Calculated properties

Calculations on O-site F in triclinic Ti$_2$O(PO$_4$)$_2$ (space group P$\bar{1}$) (2i position, fractional coordinates 0.25, 1.0, 0.11) with DD-RSH-CAM (remark: further charges may be stable) yield a transition level below conduction band (+1/0) of 2.65 eV.

With r2SCAN+U, we obtain for monoclinic Mn$_2$Fe(PO$_4$)$_3$ (space group C2/c) (T = 300 K) a median free path (heat carriers) of 3.2 nm, a median speed (heat carriers) of 2.7 km/s and a median lifetime (heat carriers) of 1.3 ps.

With r2SCAN meta-GGA, we obtain for trigonal Rb$_2$IrF$_6$ (space group P$\bar{3}$m1) a sizes of spin moments (with spin-orbit coupling, Ir) of 0.05 μB.

Calculations on monoclinic LiLa(CN$_2$)$_2$ (space group P2$_1$/m) (T = 300 K) with r2SCAN meta-GGA yield a lattice thermal conductivity (a) of 5.0 W/(m K), a lattice thermal conductivity (b) of 5.7 W/(m K) and a lattice thermal conductivity (c) of 4.3 W/(m K).

Calculations on tetragonal La$_2$NiRh$_4$Sb$_3$ (space group P$\bar{4}$m2) with r2SCAN with spin–orbit coupling yield a magnetic anisotropy constant of -0.11 MJ/m³ and a magnetic anisotropy energy of -0.14 meV per magnetic atom.

With r2SCAN with spin–orbit coupling, we obtain for tetragonal CrNi$_{15}$Sn$_4$ (space group P4/mmm) a magnetic anisotropy energy of -0.13 meV per magnetic atom.

Calculations on LaCu3Fe4O12 (space group Im-3) (at 300 K) with r2SCAN+U yield a four phonon percent of heat carrying phonons scattering of 3 and a tunnelling percent of conductivity of 4.

Calculations on tetragonal Ba$_9$Mg$_4$N (space group I4/m) with r2SCAN meta-GGA yield a quadrupole coupling size (N) of 1.37 MHz and a highest NQR line (N) of 1.03 MHz.

Calculations on monoclinic KNa(O$_2$)$_2$ (space group P2/c) with r2SCAN meta-GGA yield a field gradient's asymmetry (K) of 0.04 and a field gradient's asymmetry (Na) of 0.24.

With r2SCAN meta-GGA, we obtain for the 193Ir Mössbauer resonance in rhombohedral La$_2$Ir$_3$Si (space group R$\bar{3}$m) a quadrupole splitting (Ir) of 3.49 mm/s, a field gradient Vzz (Ir) of 21.0 ×10²¹ V/m² and a field gradient's asymmetry (Ir) of 0.69.

With r2SCAN+rVV10, we obtain for Pd$_3$S (001) (Cmcm) on a HfO$_2$ (100) (P4$_2$/nmc) substrate an interface dipole of 1.52 eV.

With r2SCAN+rVV10, we obtain for orthorhombic Y$_5$CoSb$_2$ (space group Pnma) a sizes of spin moments (with spin-orbit coupling, Co) of 1.07 μB.

With r2SCAN meta-GGA, we obtain for tetragonal Pd$_2$PtSb (space group P4/mmm) a field gradient Vzz (Pt) of -20.4 ×10²¹ V/m² and a field gradient's asymmetry (Pt) of 0.00.

Calculations on Ni3Y on amorphous SiO2 with r2SCAN meta-GGA (remark: a learned potential made the glass) yield a unrelaxed work of separation of 1.672 J/m².

With r2SCAN meta-GGA, we obtain for the 197Au Mössbauer resonance in tetragonal Pd$_6$AuSn (space group P4/mmm) a quadrupole splitting (Au) of 0.25 mm/s, a field gradient Vzz (Au) of 2.40 ×10²¹ V/m² and a field gradient's asymmetry (Au) of 0.00.

With G₀W₀@r2SCAN, plus r2SCAN's shift by spin-orbit coupling, we obtain for elpasolite caesium silver bismuth chloride (after r2SCAN+rVV10 structural relaxation) a calculated band gap of 3.27 eV. As measured, Cs2AgBiCl6 (Fm-3m) has a band gap of 2.77 eV (double perovskite).

Calculations on a Ti-on-Hf antisite defect in monoclinic hafnium titanate (space group P2/c) (in the growth limit that most favours this defect) with r2SCAN with HSE06 band edges yield a formation energy with Fermi level at valence band top (charge 0) of 0.85 eV and a formation energy with Fermi level at valence band top (charge -1) of 4.48 eV.

With r2SCAN meta-GGA, we obtain for triclinic Na$_2$HPO$_4$·H$_2$O (space group P$\bar{1}$) (T = 300 K) a lattice thermal conductivity (c) of 1.8 W/(m K).

Calculations on triclinic Na$_2$Ir(OH)$_6$ (space group P$\bar{1}$) with r2SCAN+rVV10 yield a quadrupole coupling size (Ir) of 659 MHz and a highest NQR line (Ir) of 351 MHz.

Calculations on cubic CuSnBi (space group F$\bar{4}$3m) with r2SCAN meta-GGA yield a states at Fermi level with spin-orbit coupling of 0.36 per eV per atom.

Calculations on tetragonal CoNi$_5$ (space group P4/mmm) with r2SCAN with spin–orbit coupling yield a magnetic anisotropy constant of 0.56 MJ/m³, a magnetic anisotropy energy of 0.037 meV per magnetic atom, a magnetic anisotropy field of 1.4 T, a magnetic hardness parameter of 0.80 and a bound on the energy product of 218 kJ/m³.

Calculations on tetragonal Ca$_2$TaPt$_3$Si$_4$ (space group P$\bar{4}$m2) with r2SCAN meta-GGA yield a field gradient Vzz (Ta) of 3.94 ×10²¹ V/m².

Calculations on tetragonal HfCuSiAs (space group P4/nmm) with r2SCAN with spin–orbit coupling (remark: The undoped crystal's own electrons and holes change the coefficient by 10 μV/K or more up to 10²¹ per cm³ at 300 K, up to 10²¹ at 600 K and up to 10²¹ at 900 K, and the second set's often at heavier doping and lower temperature too. Those values, of which some even have their sign reversed, hang on the overlap, and on giving electrons and holes the same relaxation time. r2SCAN can close a real gap) yield a undoped Seebeck coefficient (300 K) of -5 μV/K.

Calculations on orthorhombic Rh$_3$PtSn$_2$ (space group Pmc2$_1$) with r2SCAN meta-GGA yield a field gradient Vzz (Pt) of -10.8 ×10²¹ V/m² and a field gradient's asymmetry (Pt) of 0.02.